Simulation summary

Task: estimate the r2SCAN+rVV10 result for the reaction Si-O + NH3 → Si-NH2 + H-O of one molecule with one Si-O bond in non-crystalline CaMgSi2O6 (at one 1.65 Å bond picked for a low product, with the attacked Si bonded to 4 O, and the leaving O to 1 Si and 2 Mg at angles of 113° and 125° to the bond, in the product) (remark: a learned potential made the glass; other bonds change too).
Answer: Bader effective charge of the Si being attacked 3.20 e, Bader charge on the leaving O atom -1.44 e, Bader effective charge of the N atom originating from the molecule -1.68 e and transferred-H Bader charge 0.61 e

Q: What does BEEF-vdW on rev-vdW-DF2 geometries give for an ordered monolayer of the carboxylic acid C12H24O2 (R-COOH → RCOO* + H*, R = undecyl, H* on a surface anion) on clean AlN(10-10) (surface density 2.59 molecules per nm², 2 in each cell) (remark: not checked against measurements)?
A: The SAM formation energy per molecule vs the unfunctionalized surface and gas-phase precursor (negative if exothermic) is -5.03 eV.